First-principles data

We ran PBEsol on Ti6O11Cl (Cm) (far pair) (remark: doubtful: the reference from which the result counts may be unsound) and found that its interaction energy of the pair (negative for attraction) is 1.409 eV. When Hf2Ti7MnNb2N12 (Cm) (close pair) is calculated with PBEsol (remark: doubtful: the reference from which the result counts may be unsound), the interaction energy of the pair (negative for attraction) is 0.121 eV.